{"compound": "densified amorphous SiO2", "system": "reaction Si-O + H2O → Si-OH + H-O of one molecule with one Si-O bond, at one 1.63 Å bond picked as typical, with the attacked Si bonded to 4 O, and the leaving O to 2 Si at an angle of 131° to the bond, at the transition state", "method": "r2SCAN+rVV10", "remark": "the glass is a bond-switching model; the attacked bond doesn't fully break", "imaginary wavenumber with the rest of the glass held still [cm-1]": 956, "distance from the attacked Si to the leaving O [Å]": 1.89, "distance from the attacked Si to the molecule's O [Å]": 1.81, "distance from the molecule's O to the transferred H [Å]": 1.26, "distance from the leaving O to the transferred H [Å]": 1.18}
{"compound": "phosphosilicate glass with one P to eight Si (modelled as Si32P4O74)", "system": "reaction P=O + H2O → P(OH)-OH of one molecule with one P=O bond, at one 1.45 Å bond picked as typical, with the attacked P bonded to O at 1.45, O at 1.57, O at 1.57 and O at 1.58 Å, and the double bond's O to 1 P, at the transition state", "method": "r2SCAN+rVV10", "remark": "the glass is a bond-switching model", "imaginary wavenumber with the rest of the glass held still [cm-1]": 984, "distance from the attacked P to the double bond's O [Å]": 1.54, "distance from the attacked P to the molecule's O [Å]": 2.03, "distance from the molecule's O to the transferred H [Å]": 1.31, "distance from the double bond's O to the transferred H [Å]": 1.14}
{"compound": "amorphous SiBCN containing 8 atomic percent hydrogen (modeled as Si₂₈B₂₄N₅₄C₈H₁₀)", "system": "reaction Si-N + H2 → Si-H + H-N of one molecule with one Si-N bond, at one 1.97 Å bond picked for a low transition state, with the attacked Si bonded to 4 N, and the leaving N to 1 B and 3 Si at angles of 82°, 106° and 126° to the bond, at the transition state", "method": "r2SCAN+rVV10", "remark": "the glass is a bond-switching model", "imaginary wavenumber with the rest of the glass held still [cm-1]": 382, "distance from the attacked Si to the leaving N [Å]": 2.80, "distance from the attacked Si to the molecule's attacking H [Å]": 2.10, "distance from the molecule's attacking H to the transferred H [Å]": 0.78, "distance from the leaving N to the transferred H [Å]": 1.97}
{"compound": "Si₂₈B₆P₄O₇₅ glass (a borophosphosilicate with Si, B and P in the atomic proportions 14:3:2)", "system": "reaction B-O + HF → B-F + H-O of one molecule with one B-O bond, activated complex at one representative 1.35 Å bond, target B linked to 3 O, leaving-group O linked to 1 B and 1 Si at 142° to that bond", "method": "r2SCAN+rVV10", "remark": "the glass is a bond-switching model; the highest of 2 saddles", "imaginary wavenumber with the rest of the glass held still [cm-1]": 869, "distance from the attacked B to the leaving O [Å]": 1.51, "distance from the attacked B to the molecule's F [Å]": 1.69, "distance from the molecule's F to the transferred H [Å]": 1.14, "distance from the leaving O to the transferred H [Å]": 1.25}
{"compound": "AlN in the amorphous state", "system": "reaction Al-N + NH3 → Al-NH2 + H-N of one molecule with one Al-N bond, at one 1.9 Å bond picked as typical, with the attacked Al bonded to 4 N, and the leaving N to 4 Al at angles of 112°, 116° and 121° to the bond, at the transition state", "method": "r2SCAN+rVV10", "remark": "a learned potential made the glass; other bonds change too; the attacked bond doesn't fully break", "imaginary wavenumber with the rest of the glass held still [cm-1]": 450, "distance from the attacked Al to the leaving N [Å]": 4.16, "distance from the attacked Al to the molecule's N [Å]": 1.84, "distance from the molecule's N to the transferred H [Å]": 1.25, "distance from the leaving N to the transferred H [Å]": 1.22}
{"compound": "organosilicate glass (SiCOH) with two methyl groups to three Si (modelled as Si27C18O45H54)", "system": "reaction Si-CH3 + H2O → Si-OH + CH4 of one molecule with one Si-CH3 bond, at one 1.84 Å bond picked as typical, with the attacked Si bonded to 3 O and 1 C, and the leaving C to 3 H and 1 Si at angles of 109°, 110° and 113° to the bond, at the transition state", "method": "r2SCAN+rVV10", "remark": "the glass is a bond-switching model", "imaginary wavenumber with the rest of the glass held still [cm-1]": 1125, "distance from the attacked Si to the leaving C [Å]": 2.23, "distance from the attacked Si to the molecule's O [Å]": 1.82, "distance from the molecule's O to the transferred H [Å]": 1.13, "distance from the leaving C to the transferred H [Å]": 1.46}
{"compound": "amorphous SiOCN containing 11 atomic percent hydrogen (modeled as Si₄₀O₄₀N₁₈C₁₀H₁₄)", "system": "reaction Si-C + H2 → Si-H + H-C of one molecule with one Si-C bond, at one 1.83 Å bond picked as typical, with the attacked Si bonded to 1 O, 1 N and 2 C, and the leaving C to 4 Si at angles of 105°, 107° and 117° to the bond, at the transition state", "method": "r2SCAN+rVV10", "remark": "the glass is a bond-switching model; other bonds change too", "imaginary wavenumber with the rest of the glass held still [cm-1]": 387, "distance from the attacked Si to the leaving C [Å]": 2.14, "distance from the attacked Si to the molecule's attacking H [Å]": 1.57, "distance from the molecule's attacking H to the transferred H [Å]": 1.32, "distance from the leaving C to the transferred H [Å]": 1.23}
{"compound": "a-SiCN:H (39 at.% H, Si₃₆N₂₂C₂₈H₅₄)", "system": "reaction Si-H + H2O → Si-OH + H2 of one molecule with one Si-H bond, at one 1.5 Å bond picked for a low transition state, with the attacked Si bonded to 1 H, 1 N and 2 C, and the leaving H to 1 Si, at the transition state", "method": "r2SCAN+rVV10", "remark": "the glass is a bond-switching model", "imaginary wavenumber with the rest of the glass held still [cm-1]": 1108, "distance from the attacked Si to the leaving H [Å]": 1.81, "distance from the attacked Si to the molecule's O [Å]": 1.92, "distance from the molecule's O to the transferred H [Å]": 1.16, "distance from the leaving H to the transferred H [Å]": 1.07}
{"compound": "Al₂O₃ in the amorphous state", "system": "reaction Al-O + H2S → Al-SH + H-O of one molecule with one Al-O bond, at the TS geometry, for one 1.82 Å bond chosen as representative, with 5 O around the Al under attack and 3 Al around the leaving O, at 118° and 132° to the bond", "method": "r2SCAN+rVV10", "remark": "a learned potential made the glass; other bonds change too; the attacked bond doesn't fully break", "imaginary wavenumber with the rest of the glass held still [cm-1]": 669, "distance from the attacked Al to the leaving O [Å]": 1.99, "distance from the attacked Al to the molecule's S [Å]": 2.52, "distance from the molecule's S to the transferred H [Å]": 1.51, "distance from the leaving O to the transferred H [Å]": 1.32}
{"compound": "amorphous SiO2 with one OH group to six Si (modelled as Si36O75H6)", "system": "reaction Si-O + H2 → Si-H + H-O of one molecule with one Si-O bond, at one 1.61 Å bond picked as typical, with the attacked Si bonded to 4 O, and the leaving O to 2 Si at an angle of 134° to the bond, at the transition state", "method": "r2SCAN+rVV10", "remark": "the glass is a bond-switching model", "imaginary wavenumber with the rest of the glass held still [cm-1]": 956, "distance from the attacked Si to the leaving O [Å]": 1.79, "distance from the attacked Si to the molecule's attacking H [Å]": 1.65, "distance from the molecule's attacking H to the transferred H [Å]": 1.15, "distance from the leaving O to the transferred H [Å]": 1.11}
{"compound": "hydrogenated amorphous silicon, with 10% H (modelled as H12Si108)", "system": "reaction Si-H + H2 → Si-H + H2 of one molecule with one Si-H bond, at one 1.5 Å bond picked for a low transition state, with the attacked Si bonded to 1 H and 3 Si, and the leaving H to 1 Si, at the transition state", "method": "r2SCAN+rVV10", "remark": "a learned potential made the glass; other bonds change too; the highest of 2 saddles; a higher saddle may lie on the way", "imaginary wavenumber with the rest of the glass held still [cm-1]": 537, "distance from the attacked Si to the leaving H [Å]": 1.73, "distance from the attacked Si to the molecule's attacking H [Å]": 3.11, "distance from the molecule's attacking H to the transferred H [Å]": 1.41, "distance from the leaving H to the transferred H [Å]": 0.87}
{"compound": "amorphous hydrogenated silicon carbide (a-SiC:H) containing 42 at.% hydrogen (Si₄₀C₄₄H₆₀ model)", "system": "reaction Si-CH3 + HCl → Si-Cl + CH4 of one molecule with one Si-CH3 bond, at one 1.89 Å bond picked as typical, with the attacked Si bonded to 4 C, and the leaving C to 3 H and 1 Si at angles of 111°, 111° and 112° to the bond, at the transition state", "method": "r2SCAN+rVV10", "remark": "the glass is a bond-switching model", "imaginary wavenumber with the rest of the glass held still [cm-1]": 205, "distance from the attacked Si to the leaving C [Å]": 2.17, "distance from the attacked Si to the molecule's Cl [Å]": 3.65, "distance from the molecule's Cl to the transferred H [Å]": 1.86, "distance from the leaving C to the transferred H [Å]": 1.19}
{"compound": "a-SiCN:H (21 at.% H, Si₄₆N₃₂C₂₆H₂₈)", "system": "reaction Si-C + NH3 → Si-NH2 + H-C of one molecule with one Si-C bond, transition-state geometry for breaking one typical 1.9 Å bond joining the target Si (neighbors: 2 N, 2 C) to the leaving C (neighbors: 2 H, 2 Si, angles to this bond 107°, 110° and 112°)", "method": "r2SCAN+rVV10", "remark": "the glass is a bond-switching model; the highest of 2 saddles; a higher saddle may lie on the way", "imaginary wavenumber with the rest of the glass held still [cm-1]": 145, "distance from the attacked Si to the leaving C [Å]": 2.69, "distance from the attacked Si to the molecule's N [Å]": 1.81, "distance from the molecule's N to the transferred H [Å]": 1.04, "distance from the leaving C to the transferred H [Å]": 2.53}
{"compound": "fluorosilicate glass (SiOF) with 7 atomic percent fluorine (model composition Si₃₆F₈O₆₈)", "system": "reaction Si-F + HF → Si-F + HF of one molecule with one Si-F bond, at one 1.58 Å bond picked as typical, with the attacked Si bonded to F at 1.58, O at 1.60, O at 1.61 and O at 1.61 Å, and the leaving F to 1 Si, at the transition state", "method": "r2SCAN+rVV10", "remark": "the glass is a bond-switching model", "imaginary wavenumber with the rest of the glass held still [cm-1]": 415, "distance from the attacked Si to the leaving F [Å]": 1.78, "distance from the attacked Si to the molecule's F [Å]": 1.91, "distance from the molecule's F to the transferred H [Å]": 1.08, "distance from the leaving F to the transferred H [Å]": 1.29}
{"compound": "Na₂Si₂O₅ in the amorphous state", "system": "reaction Si-O + H2O → Si-OH + H-O of one molecule with one Si-O bond, at one 1.58 Å bond picked as typical, with the attacked Si bonded to 4 O, and the leaving O to 1 Si and 3 Na at angles of 92°, 108° and 132° to the bond, at the transition state", "method": "r2SCAN+rVV10", "remark": "a learned potential made the glass; other bonds change too; the attacked bond doesn't fully break", "imaginary wavenumber with the rest of the glass held still [cm-1]": 588, "distance from the attacked Si to the leaving O [Å]": 1.68, "distance from the attacked Si to the molecule's O [Å]": 2.06, "distance from the molecule's O to the transferred H [Å]": 1.24, "distance from the leaving O to the transferred H [Å]": 1.15}
{"compound": "TiO₂ in the amorphous state", "system": "reaction Ti-O + H2 → Ti-H + H-O of one molecule with one Ti-O bond, at the top of the barrier, for one 1.83 Å bond picked for a low TS, first shell of attacked Ti: 6 O, of leaving O: 2 Ti, angle at that O: 146°", "method": "r2SCAN+rVV10", "remark": "a learned potential made the glass; other bonds change too; reducing the cations instead may be far more favourable; the attacked bond doesn't fully break; a higher saddle may lie on the way", "imaginary wavenumber with the rest of the glass held still [cm-1]": 371, "distance from the attacked Ti to the leaving O [Å]": 1.97, "distance from the attacked Ti to the molecule's attacking H [Å]": 2.50, "distance from the molecule's attacking H to the transferred H [Å]": 1.06, "distance from the leaving O to the transferred H [Å]": 1.14}
{"compound": "Si₄₂C₁₀O₆₄ model of amorphous silicon oxycarbide containing 9 at.% carbon and no hydrogen", "system": "reaction Si-C + NH3 → Si-NH2 + H-C of one molecule with one Si-C bond, at one 1.96 Å bond picked for a low product, with the attacked Si bonded to 3 O and 1 C, and the leaving C to 4 Si at angles of 105°, 106° and 127° to the bond, at the transition state", "method": "r2SCAN+rVV10", "remark": "the glass is a bond-switching model; the highest of 3 saddles; a higher saddle may lie on the way", "imaginary wavenumber with the rest of the glass held still [cm-1]": 394, "distance from the attacked Si to the leaving C [Å]": 3.15, "distance from the attacked Si to the molecule's N [Å]": 1.74, "distance from the molecule's N to the transferred H [Å]": 1.16, "distance from the leaving C to the transferred H [Å]": 1.85}
{"compound": "HfSiO₄ in the amorphous state", "system": "reaction Si-O + H2 → Si-H + H-O of one molecule with one Si-O bond, at one 1.65 Å bond picked as typical, with the attacked Si bonded to 4 O, and the leaving O to 1 Si and 2 Hf at angles of 95° and 127° to the bond, at the transition state", "method": "r2SCAN+rVV10", "remark": "a learned potential made the glass; other bonds change too; a higher saddle may lie on the way", "imaginary wavenumber with the rest of the glass held still [cm-1]": 743, "distance from the attacked Si to the leaving O [Å]": 2.33, "distance from the attacked Si to the molecule's attacking H [Å]": 1.66, "distance from the molecule's attacking H to the transferred H [Å]": 0.88, "distance from the leaving O to the transferred H [Å]": 1.41}
{"compound": "amorphous Al2SiO5", "system": "reaction Si-O + NH3 → Si-NH2 + H-O of one molecule with one Si-O bond, at one 1.57 Å bond picked as typical, with the attacked Si bonded to 4 O, and the leaving O to 1 Si and 1 Al at an angle of 162° to the bond, at the transition state", "method": "r2SCAN+rVV10", "remark": "a learned potential made the glass; other bonds change too; the attacked bond doesn't fully break", "imaginary wavenumber with the rest of the glass held still [cm-1]": 241, "distance from the attacked Si to the leaving O [Å]": 1.77, "distance from the attacked Si to the molecule's N [Å]": 1.84, "distance from the molecule's N to the transferred H [Å]": 1.53, "distance from the leaving O to the transferred H [Å]": 1.06}
{"compound": "methyl-terminated OSG (SiCOH) with Me/Si ≈ 0.33 (Si₃₀C₁₀O₅₅H₃₀ cell)", "system": "reaction Si-CH3 + HCl → Si-Cl + CH4 of one molecule with one Si-CH3 bond, TS geometry, one site chosen for a low TS energy (before reaction: bond length 1.84 Å, Si under attack bound to 3 O and 1 C, departing C bound to 3 H and 1 Si at 111°, 111° and 111° from the bond)", "method": "r2SCAN+rVV10", "remark": "the glass is a bond-switching model", "imaginary wavenumber with the rest of the glass held still [cm-1]": 256, "distance from the attacked Si to the leaving C [Å]": 2.24, "distance from the attacked Si to the molecule's Cl [Å]": 2.72, "distance from the molecule's Cl to the transferred H [Å]": 1.89, "distance from the leaving C to the transferred H [Å]": 1.20}
{"compound": "amorphous HfO2", "system": "reaction Hf-O + NH3 → Hf-NH2 + H-O of one molecule with one Hf-O bond, at one 2.04 Å bond picked as typical, with the attacked Hf bonded to 6 O, and the leaving O to 3 Hf at angles of 103° and 140° to the bond, at the transition state", "method": "r2SCAN+rVV10", "remark": "a learned potential made the glass; other bonds change too; the attacked bond doesn't fully break", "imaginary wavenumber with the rest of the glass held still [cm-1]": 627, "distance from the attacked Hf to the leaving O [Å]": 2.20, "distance from the attacked Hf to the molecule's N [Å]": 2.38, "distance from the molecule's N to the transferred H [Å]": 1.28, "distance from the leaving O to the transferred H [Å]": 1.16}
{"compound": "organosilicate glass (SiCOH) with CH3/Si = 1 (Si₂₂C₂₂O₃₃H₆₆ model)", "system": "reaction Si-CH3 + H2 → Si-H + CH4 of one molecule with one Si-CH3 bond, transition-state geometry for breaking one typical 1.84 Å bond joining the target Si (neighbors: 3 O, 1 C) to the leaving C (neighbors: 3 H, 1 Si, angles to this bond 110°, 111° and 113°)", "method": "r2SCAN+rVV10", "remark": "the glass is a bond-switching model; other bonds change too", "imaginary wavenumber with the rest of the glass held still [cm-1]": 1218, "distance from the attacked Si to the leaving C [Å]": 2.19, "distance from the attacked Si to the molecule's attacking H [Å]": 1.68, "distance from the molecule's attacking H to the transferred H [Å]": 1.14, "distance from the leaving C to the transferred H [Å]": 1.34}
{"compound": "LaAlO₃ in the amorphous state", "system": "reaction La-O + H2O → La-OH + H-O of one molecule with one La-O bond, at one 2.5 Å bond picked for a low transition state, with the attacked La bonded to 6 O, and the leaving O to 1 Al and 3 La at angles of 91°, 111° and 141° to the bond, at the transition state", "method": "r2SCAN+rVV10", "remark": "a learned potential made the glass; other bonds change too; the attacked bond doesn't fully break", "imaginary wavenumber with the rest of the glass held still [cm-1]": 302, "distance from the attacked La to the leaving O [Å]": 3.13, "distance from the attacked La to the molecule's O [Å]": 2.51, "distance from the molecule's O to the transferred H [Å]": 1.15, "distance from the leaving O to the transferred H [Å]": 1.32}